At the r2SCAN+rVV10 level, a C atom (in C6H17N3Sn; bonded to 3 H and N; one of 5 alike) of the adsorbed product of the step O-Sn(NMe2)3* + H → O-Sn(NMe2)2(NMeCH2)* + H2 (earlier: Sn(NMe2)4 binds at O-H and loses NMe2 as HNMe2) on α-cristobalite SiO₂ (101) with silanol number α_OH = 4.9 nm⁻² (single silanols) (coverage 0.61 per nm²) (remark: the product may have lower forms) shows a C-H bond length (min) of 1.09 angstrom, a maximum bond distance r_max(C–H) of 1.10 angstrom, a carbon–nitrogen bond length of 1.47 angstrom and a z − z(top heavy atom of the adsorbate-free surface) of 2.0 angstrom. According to r2SCAN+rVV10, a C atom (in C2H3; bonded to 2 H and C, and to Ru of the surface) of reacted C2H2 (turned into C2H3 (with H from the slab, on Ru)) on Ru(0001) with 1 ML of H in fcc sites (coverage 0.99 per nm²) (remark: other products may be lower) has a C-H bond length (min) of 1.08 angstrom, a maximum bond distance r_max(C–H) of 1.09 angstrom, an interatomic distance between bonded C atoms of 1.40 angstrom, a C–Ru(surf) bond length of 2.30 angstrom and a z − z(top heavy atom of the adsorbate-free surface) of 2.4 angstrom.